We ran DFT-r2SCAN on neutral antisite hafnium on the titanium sublattice (Hf_Ti) in Ti2HfSi3C6 [P31m] (36-atom cell) and found that its average outward relaxation of the first-neighbor shell around the defect is 0.090 Å and its maximum host-atom displacement Δr_max is 0.094 Å.

When Al2Ga4InSb7 [P1] is calculated with DFT-PBE, the a-axis length is 4.441 Å, the unit-cell edge length b is 7.679 Å and the length of lattice vector c is 13.31 Å.

We ran DFT-PBE on a (10-11)-oriented surface of PdIr [R-3m] (4.8 Å film) and found that its specific surface energy is 1.93 J m-2.

We ran DFT-PBEsol on B substituting for C in Zr2CS MAX phase [P63/mmc] (1 in 8) and found that its substitutional energy is 0.62 eV.

When a (010)-oriented surface of NbTaSb2 [Imm2] (9.3 Å film) is calculated with MS2, the work function is 4.65 eV.

When ruthenium at the titanium position (Ru_Ti) in a sheet of titanium tribromide (1 in 8) is calculated with revPBE, the net spin magnetic moment per cell is 5.999 μB and the maximum local spin moment is 0.795 μB.

We ran HSE06@PBE on a (11-20)-oriented surface of Al2PSb [P3m1] (8.2 Å film) and found that its calculated Eg (direct) is 1.826 eV.

When a (001)-oriented surface of molybdenum (7.8 Å film) is calculated with DFT-PBEsol, the density of states N(E) averaged over approximately EF ± 0.2 eV is 1.366 states/eV per atom.

When a sheet of ZrNCl [R-3m] (2 layers) is calculated with SevenNet-l3i5+D3(BJ) (machine-learned potential), the cleavage energy is 0.31 J m-2.

When Zn substituting for Co in RuCo2NiSi8 [P4/mmm] (1 in 4) is calculated with DFT-PBEsol, the substitutional energy is 2.32 eV.

When Co3Nb3Ge2Si [P-62m] is calculated with DFT-PBEsol, the volume is 13.6 Å³/atom.

When a neutral nickel vacancy defect (Vac_Ni) in Al3Ni2Co [Cmmm] (24-atom cell, from the pure elements) is calculated with DFT-PBE, the E_form is 1.00 eV.

We ran HSE06@PBE on the (100) surface of theta-Al2O3 [C2/m] (22.9 Å film) and found that its calculated Eg (direct) is 6.434 eV. Measurements on bulk Al2O3 (hR10, R-3c) find a band gap of 8.7 eV (ceramic, >99% purity).

We ran DFT-HSE06 on a neutral nitrogen vacancy defect (Vac_N) (site 1 of 6) in AlGa3In2N6 [P3m1] (48-atom cell) (remark: doubtful) and found that its net spin magnetic moment per cell is 1 μB.

We ran rVV10 on Ge4S2TeSe [Pm] and found that its a-axis length is 4.590 Å, its unit-cell edge length b is 3.923 Å and its length of lattice vector c is 11.12 Å.

We ran DFT-PBEsol on Ga3P2N [Cmc21] and found that its a-axis length is 10.86 Å, its unit-cell edge length b is 6.234 Å, its length of lattice vector c is 5.905 Å, its density is 4.737 g/cc, its mean nearest-neighbour distance is 2.095 Å and its mean separation ⟨d⟩ between phosphorus and its 4 closest neighbors is 2.348 Å.

We ran DFT (LDA) on a neutral chlorine vacancy defect (Vac_Cl) (site 3 of 4) in TiHfCl8 [P2] (30-atom cell) and found that its calculated largest energy gap near the Fermi level is 2.270 eV and its calculated energy gap between occupied and unoccupied states is 0.041 eV.

We ran DFT-r2SCAN on TiBi2NiS6 [R3] (remark: not the ground state) and found that its maximum local spin moment is 1.348 μB.

When LuAlO3 [R3c] is calculated with DFT-PBEsol (remark: doubtful: the cell isn't fully relaxed), the volume is 10.0 Å³/atom.

When a (110)-oriented surface of Cu2ZrSc [P4/mmm] (6.8 Å film) is calculated with DFT-PBEsol, the work function is 3.68 eV.

We ran DFT-HSE06 on the (100) surface of BaTe3 [P-421m] (15.8 Å film) (remark: doubtful: the k-mesh, or the interpolation on it, may be too coarse) and found that its calculated Eg (direct) is 1.408 eV.

We ran WC on NbTiC2 [P4/mmm] and found that its density of states N(E) averaged over approximately EF ± 0.2 eV is 0.319 states/eV per atom and its average Fermi velocity is 6.416 10⁵ m/s.

When Al6In2As5N3 [Pm] is calculated with DFT-r2SCAN, the density is 4.572 g/cc, the mean nearest-neighbour distance is 2.130 Å, the a-axis length is 6.232 Å, the unit-cell edge length b is 3.677 Å, the length of lattice vector c is 12.81 Å and the conventional unit cell angle β is 90.17 degrees.

We ran DFT-PBEsol on a (010)-oriented surface of Ni2GeSi [Pmc21] (5.7 Å film) and found that its mean nearest-neighbour distance is 2.260 Å, its film thickness t from the outermost nuclear positions is 4.197 Å and its min. internuclear distance is 2.216 Å.

We ran PET-OMAD-S (machine-learned potential) on the (100) surface of WRuO4 [Cmmm] (13.5 Å film) and found that its specific surface energy is 1.42 J m-2.

We ran PBE+D4 on a slab cut parallel to the (100) plane of potassium tetrafluoroaluminate (about 7 Å thick (on the ordered crystal's own axes)) and found that its E_vac − E_CBM is 2.69 eV.

When a neutral Si-on-S antisite in tetragonal SiS2 [I-42d] (24-atom cell, Si-rich) is calculated with PET-MAD-S 1.6 (machine-learned potential), the E_form is 2.69 eV.

When a (100)-oriented surface of CoLaSi [P4/nmm] (10.0 Å film) is calculated with optB86b-vdW, the density of states N(E) averaged over approximately EF ± 0.2 eV is 0.566 states/eV per atom.

We ran DFT-PBE on the (11-20) surface of CrCdSTe [P3m1] (3.8 Å film) and found that its maximum local spin moment is 4.062 μB.

When Li2MgMnPd4 [R-3m] is calculated with DFT-r2SCAN, the density of states N(E) averaged over approximately EF ± 0.4 eV is 0.219 states/eV per atom, the spin polarisation near the Fermi level is -3.67 % and the maximum local spin moment is 4.104 μB.

We ran DFT-PBE on a substitutional niobium atom (Nb_Ta) in tantalum [Im-3m] (1 in 32) and found that its density of states N(E) averaged over approximately EF ± 0.4 eV is 1.319 states/eV per atom.

When Pb substituting for Ti (site 1 of 2) in Zr4Ti4N5 [P-4m2] (1 in 8) is calculated with DFT-r2SCAN, the density of states N(E) averaged over approximately EF ± 0.4 eV is 0.523 states/eV per atom.